Simulation summary

Ag2InGaGeO6 [C2]; Hartree-Fock (remark: doubtful: it includes the strain energy of another functional's geometry); E_mix (ref. Ag₂In₂GeO₆ and Ag₂Ga₂GeO₆, both C2/m): 18.54 meV atom⁻¹